{"compound": "rhodium interstitial in amorphous Si4O5N2", "system": "net charge -1, mean of per-cell minimum-energy sites", "method": "DFT-r2SCAN", "remark": "a learned potential made the glass", "Bader partial charge of rhodium [e]": -0.43, "net spin moment [μB]": 0.0}
{"compound": "AlIr", "space_group": "Pm-3m", "system": "vacancy-mediated Rh diffusion, replacing iridium, with an iridium-site vacancy as its partner", "method": "DFT-r2SCAN", "Q_Bader(Rh), lowest-energy state [e]": -1.68, "local magnetic moment on Rh in the most stable configuration [μB]": 0, "defect-induced volume change upon relaxation, lowest-energy state [Å³]": -6.0, "shortest Rh–Al interatomic distance in the most stable configuration [Å]": 2.58, "shortest Rh–Ir interatomic distance in the most stable configuration [Å]": 2.99}
{"compound": "rhodium interstitial in amorphous ZnSnO3", "system": "net charge +3, mean of per-cell minimum-energy sites", "method": "DFT-r2SCAN", "remark": "a learned potential made the glass", "Bader partial charge of rhodium [e]": 1.40, "net spin moment [μB]": 0.0}
{"compound": "clean Rh(111)", "system": "surface Rh atom (bonded to 9 Rh, and to Mo of the adsorbate; 0.1 Å above the adsorbate-free surface's top heavy atom) beside reacted MoOCl4 (split into Cl2MoO (on Rh) and 2 × Cl (on Rh)), θ = 1.01 nm⁻²", "method": "r2SCAN on r2SCAN+rVV10 geometries", "remark": "other products may be lower", "Rh Bader charge (ground state) [e]": -0.19, "q_Bader(Rh) with the core hole (hole charge included) [e]": -0.29}
{"compound": "AlOs", "space_group": "Pm-3m", "system": "Rh replacing Al (RhAl)", "method": "DFT-r2SCAN", "partial charge on rhodium from Bader analysis [e]": -0.13, "Rh site moment, m(Rh) [μB]": 0, "relaxation volume ΔV_rel [Å³]": 1.9, "closest Rh-Os contact [Å]": 2.62, "closest Rh-Al contact [Å]": 2.98}